Computed values

When SnO (P4/nmm) is measured, the ionisation energy is 4.65 eV (film, p-type, measured in air, photoelectron spectroscopy in air). With vdW-DF-C09, we obtain for an ultrathin sheet of tetragonal SnO (1 layer) an ionization energy of 5.25 eV.

Calculations on PtCu2 (I4/mmm) with PBE yield a density of states within about 0.2 eV of the Fermi level of 0.363 states/eV per atom and a mean Fermi velocity of 8.013 10⁵ m/s.

Calculations on a neutral vacancy on the hydrogen sublattice in brucite (H2MgO2) (45-atom cell) with vdW-DF yield a net spin moment of the cell of 1 μB and a largest spin moment on one atom of 0.776 μB.

With vdW-DF-cx, we obtain for WMoGeSi3 (Amm2) a calculated band gap of 0.00 eV.

Calculations on In4As2PSb (I-4) with PBE+D3(BJ) yield a volume of 29.6 Å³/atom.

With LDA, we obtain for InAl4As4Sb (Imm2) a volume of 24.5 Å³/atom.

Calculations on BaMn2P2 (101) (I4/mmm) (10.9 Å film) with PBE yield a net moment of 0.78 μB/atom.

With PBE, we obtain for a neutral oxygen interstitial in Ba2PdO3 (Immm) (30-atom cell, from the pure elements) a defect formation energy of -0.10 eV.

Calculations on a (001) film of CoPtNi (about 13 Å thick ({0001} on the underlying hexagonal axes), with Au for the outermost Pt) with PBE yield a density of states within about 0.2 eV of the Fermi level of 1.307 states/eV per atom, a spin polarisation near the Fermi level of -72.56 % and a largest spin moment on one atom of 1.858 μB.

With PBE, we obtain for Zn3SSe2 (P6_3mc) an energy of formation of -0.73 eV/atom.

Calculations on neutral niobium on the tantalum site in TaNb2N3 (P-6m2) (24-atom cell) with PBEsol yield a density of states within about 0.4 eV of the Fermi level of 0.114 states/eV per atom.

Calculations on Ca2Ge2Se3Te3 (010) (Cm) (9.6 Å film) with PW91 yield an ionization energy of 4.76 eV.